Sodium substituting for gallium in gallium(III) antimonide (charge -2, Na relaxed off the site, like an interstitial beside a vacancy) was studied in DFT (r2SCAN), where its on-site force constant of Na along the softest direction equals 2.7 eV/Å², its middle eigenvalue of the on-site force-constant matrix of Na equals 4.4 eV/Å² and its on-site force constant of Na along the stiffest direction equals 4.4 eV/Å².